hybrid DFT (HSE06) run on MgHgSe2 in Pna21, (100) surface, 11.1 Å film finished: average nearest-neighbour interatomic distance = 2.548 Å, z_max − z_min of the slab's atomic positions = 9.216 Å, smallest interatomic separation = 2.472 Å